r²SCAN run on HfSnO4 (P21/c), (001) surface, 5.3 Å film finished: nearest-neighbor distance averaged over all atoms = 1.969 Å, vertical distance between the film's topmost and bottommost nuclei = 4.261 Å, shortest nearest-neighbor distance = 1.938 Å
GGA-PBEsol run on (110) TiPdZn₂ surface (P4/mmm), 4.2 Å film finished: nearest-neighbor distance averaged over all atoms = 2.606 Å, vertical distance between the film's topmost and bottommost nuclei = 2.365 Å, shortest nearest-neighbor distance = 2.576 Å
DFT-LDA run on (100) Mg₂CdHg₂S₅ surface (I-4m2), 6.1 Å film finished: nearest-neighbor distance averaged over all atoms = 2.427 Å, shortest nearest-neighbor distance = 2.357 Å
GGA-PBE run on (100) CSi₂ surface (Imm2), 4.8 Å film finished: nearest-neighbor distance averaged over all atoms = 1.940 Å, vertical distance between the film's topmost and bottommost nuclei = 4.278 Å, shortest nearest-neighbor distance = 1.815 Å
GGA-PBE run on Heusler Ni2MnSn (Fm-3m), (110) surface, 4.3 Å film finished: nearest-neighbor distance averaged over all atoms = 2.515 Å, vertical distance between the film's topmost and bottommost nuclei = 2.651 Å, shortest nearest-neighbor distance = 2.470 Å
PBE+D3(BJ) run on YBi₂SbS₆ (Cm), free-standing 2D crystal, 2 layers finished: nearest-neighbor distance averaged over all atoms = 2.672 Å, vertical distance between the top and bottom atoms = 15.53 Å, mean layer spacing = 9.114 Å
GGA-PBE run on (001) B20 NiSi surface (P2₁3), 4.5 Å film finished: nearest-neighbor distance averaged over all atoms = 2.300 Å, vertical distance between the film's topmost and bottommost nuclei = 2.857 Å, shortest nearest-neighbor distance = 2.283 Å
GGA-PBEsol run on (010) CsInTe₃ surface (P2₁/c), 13.3 Å film finished: nearest-neighbor distance averaged over all atoms = 2.993 Å, vertical distance between the film's topmost and bottommost nuclei = 11.59 Å, shortest nearest-neighbor distance = 2.771 Å
DFT-LDA run on (110) CoFe surface (Pm-3m), 11.7 Å film finished: nearest-neighbor distance averaged over all atoms = 2.362 Å, vertical distance between the film's topmost and bottommost nuclei = 9.835 Å, shortest nearest-neighbor distance = 2.302 Å
GGA-PBE run on (001) Ni₃Al₄ surface (C2/m), 9.1 Å film finished: nearest-neighbor distance averaged over all atoms = 2.397 Å, vertical distance between the film's topmost and bottommost nuclei = 7.473 Å, shortest nearest-neighbor distance = 2.359 Å
GGA-PBE run on Rb2PtS2 (Immm), (100) surface, 7.4 Å film finished: nearest-neighbor distance averaged over all atoms = 2.643 Å, vertical distance between the film's topmost and bottommost nuclei = 6.711 Å, shortest nearest-neighbor distance = 2.198 Å
GGA-PBE run on (101) L10 NiFe surface (P4/mmm), 6.2 Å film finished: nearest-neighbor distance averaged over all atoms = 2.483 Å, vertical distance between the film's topmost and bottommost nuclei = 4.042 Å, shortest nearest-neighbor distance = 2.481 Å
GGA-PBEsol run on CrB-type CaSi (Cmcm), (001) surface, 9.7 Å film finished: nearest-neighbor distance averaged over all atoms = 2.725 Å, vertical distance between the film's topmost and bottommost nuclei = 8.172 Å, shortest nearest-neighbor distance = 2.363 Å
r²SCAN run on (010) WMo₂ surface (Fmmm), 11.1 Å film finished: nearest-neighbor distance averaged over all atoms = 2.673 Å, vertical distance between the film's topmost and bottommost nuclei = 8.776 Å, shortest nearest-neighbor distance = 2.654 Å
GGA-PBEsol run on GeSi3C3Sn (Cm), (010) surface, 10.3 Å film finished: nearest-neighbor distance averaged over all atoms = 1.958 Å, vertical distance between the film's topmost and bottommost nuclei = 9.237 Å, shortest nearest-neighbor distance = 1.788 Å
GGA-PBE run on NbN, (10-10)-oriented film, about 8 Å thick, with Hf for the outermost Nb finished: nearest-neighbor distance averaged over all atoms = 2.171 Å, vertical distance between the top and bottom atoms = 6.609 Å, first-neighbor distance from a substitutional site to the film's host atoms = 2.160 Å